Simulation summary

crystal	symmetry	theory	result
SrPt2AlGe	P4/nmm, #129	DFT (r2SCAN)	interband ε2 at 0.5 eV 80; interband ε2 at 0.75 eV 49; interband ε2 at 1 eV 31; interband ε2 at 1.25 eV 18; interband ε2 at 1.5 eV 13; interband ε2 at 2 eV 7.9
La2Mg3Ni2Al	Cm, #8	DFT (r2SCAN)	interband ε2 at 0.5 eV 71; interband ε2 at 0.75 eV 44; interband ε2 at 1 eV 32; interband ε2 at 1.25 eV 24; interband ε2 at 1.5 eV 26; interband ε2 at 2 eV 26
SrAl2Sn2	I4/mmm, #139	DFT (r2SCAN)	interband ε2 at 3 eV 23; interband ε2 at 5 eV 4.1
Ca3Cu2Zn2Si4	Immm	DFT (r2SCAN)	interband ε2 at 0.5 eV 23; interband ε2 at 0.75 eV 18; interband ε2 at 1 eV 21; interband ε2 at 1.25 eV 12; interband ε2 at 1.5 eV 9.7; interband ε2 at 2 eV 15
Zr2Zn2In	P4/mbm	DFT (r2SCAN)	interband ε2 at 0.5 eV 18; interband ε2 at 0.75 eV 38; interband ε2 at 1 eV 42; interband ε2 at 1.25 eV 39; interband ε2 at 1.5 eV 26; interband ε2 at 2 eV 19
GdRu2Si2	I4/mmm, #139	DFT (r2SCAN)	interband ε2 at 3 eV 11; interband ε2 at 5 eV 9.4
Ag8AuIn2	C2/m, #12	DFT (r2SCAN)	interband ε2 at 0.5 eV 105; interband ε2 at 0.75 eV 48; interband ε2 at 1 eV 26; interband ε2 at 1.25 eV 16; interband ε2 at 1.5 eV 11; interband ε2 at 2 eV 9.5
Y2Ru2Sn	Immm, #71	DFT (r2SCAN)	interband ε2 at 0.5 eV 58; interband ε2 at 0.75 eV 33; interband ε2 at 1 eV 23; interband ε2 at 1.25 eV 28; interband ε2 at 1.5 eV 29; interband ε2 at 2 eV 18
Ti3Pd12Al	P4/mmm, #123	DFT (r2SCAN)	interband ε2 at 0.5 eV 25; interband ε2 at 0.75 eV 20; interband ε2 at 1 eV 31; interband ε2 at 1.25 eV 39; interband ε2 at 1.5 eV 54; interband ε2 at 2 eV 47
Cu3Au-type Mg3In	-	DFT (r2SCAN)	interband ε2 at 0.5 eV 52; interband ε2 at 0.75 eV 21; interband ε2 at 1 eV 50; interband ε2 at 1.25 eV 66; interband ε2 at 1.5 eV 31; interband ε2 at 2 eV 14
Zr6NiSb2	P-62m	DFT (r2SCAN)	interband ε2 at 3 eV 13; interband ε2 at 5 eV 9.5
Y2Ir4CuGe3	P-4m2, #115	DFT (r2SCAN)	interband ε2 at 3 eV 12; interband ε2 at 5 eV 8.0
ScTa5C5	C2/m, #12	DFT (r2SCAN)	interband ε2 at 3 eV 14; interband ε2 at 5 eV 11
KPb2	P63/mmc	DFT (r2SCAN)	interband ε2 at 3 eV 7.6; interband ε2 at 5 eV 3.9
Zr2CoGa8	P4/mmm, #123	DFT (r2SCAN)	interband ε2 at 3 eV 21; interband ε2 at 5 eV 12
MgZn2Al	P4/mmm	DFT (r2SCAN)	interband ε2 at 0.5 eV 84; interband ε2 at 0.75 eV 47; interband ε2 at 1 eV 52; interband ε2 at 1.25 eV 36; interband ε2 at 1.5 eV 23; interband ε2 at 2 eV 29
MgPtGa4	Cmcm, #63	DFT (r2SCAN)	interband ε2 at 0.5 eV 94; interband ε2 at 0.75 eV 74; interband ε2 at 1 eV 58; interband ε2 at 1.25 eV 42; interband ε2 at 1.5 eV 30; interband ε2 at 2 eV 30
CoGa2	I4/mmm, #139	DFT (r2SCAN)	interband ε2 at 0.5 eV 98; interband ε2 at 0.75 eV 61; interband ε2 at 1 eV 37; interband ε2 at 1.25 eV 27; interband ε2 at 1.5 eV 22; interband ε2 at 2 eV 15
La2Au3Ga	Imm2	DFT (r2SCAN)	interband ε2 at 0.5 eV 89; interband ε2 at 0.75 eV 45; interband ε2 at 1 eV 39; interband ε2 at 1.25 eV 23; interband ε2 at 1.5 eV 15; interband ε2 at 2 eV 12
Au2SnSb	Pmmm	DFT (r2SCAN)	interband ε2 at 0.5 eV 49; interband ε2 at 0.75 eV 31; interband ε2 at 1 eV 30; interband ε2 at 1.25 eV 27; interband ε2 at 1.5 eV 25; interband ε2 at 2 eV 25
AgPd2Se3	P-3m1, #164	DFT (r2SCAN)	interband ε2 at 0.5 eV 35; interband ε2 at 0.75 eV 29; interband ε2 at 1 eV 18; interband ε2 at 1.25 eV 17; interband ε2 at 1.5 eV 22; interband ε2 at 2 eV 26
PtCu2Au	Cmmm	DFT (r2SCAN)	interband ε2 at 3 eV 9.7; interband ε2 at 5 eV 5.8
La3Ge3Br2	C2/m, #12	r²SCAN+rVV10	interband ε2 at 0.5 eV 17; interband ε2 at 0.75 eV 10; interband ε2 at 1 eV 9.9; interband ε2 at 1.25 eV 6.7; interband ε2 at 1.5 eV 6.9; interband ε2 at 2 eV 9.4
YRhPt2Ge2	P-3m1, #164	DFT (r2SCAN)	interband ε2 at 3 eV 9.1; interband ε2 at 5 eV 8.9
HfPd2Bi	P4/mmm, #123	DFT (r2SCAN)	interband ε2 at 0.5 eV 23; interband ε2 at 0.75 eV 28; interband ε2 at 1 eV 18; interband ε2 at 1.25 eV 18; interband ε2 at 1.5 eV 24; interband ε2 at 2 eV 21
NdAl2Ge2	P-3m1, #164	DFT (r2SCAN)	interband ε2 at 3 eV 18; interband ε2 at 5 eV 14
Ca3Pd8Bi	R3m, #160	DFT (r2SCAN)	interband ε2 at 3 eV 12; interband ε2 at 5 eV 6.0
CaMo2Si2C	P4/mmm, #123	DFT (r2SCAN)	interband ε2 at 0.5 eV 18; interband ε2 at 0.75 eV 22; interband ε2 at 1 eV 30; interband ε2 at 1.25 eV 27; interband ε2 at 1.5 eV 26; interband ε2 at 2 eV 25
Sn4As3Se	Cmmm, #65	r²SCAN+rVV10	interband ε2 at 0.5 eV 141; interband ε2 at 0.75 eV 36; interband ε2 at 1 eV 8.5; interband ε2 at 1.25 eV 7.0; interband ε2 at 1.5 eV 14; interband ε2 at 2 eV 47
Sc5TeSe5	C2/m	DFT (r2SCAN)	interband ε2 at 3 eV 5.7; interband ε2 at 5 eV 8.5
MgNi2H3	Cmce, #64	DFT (r2SCAN)	interband ε2 at 3 eV 11; interband ε2 at 5 eV 6.6
La2PdPt4As3	P-4m2, #115	DFT (r2SCAN)	interband ε2 at 0.5 eV 45; interband ε2 at 0.75 eV 27; interband ε2 at 1 eV 19; interband ε2 at 1.25 eV 15; interband ε2 at 1.5 eV 19; interband ε2 at 2 eV 17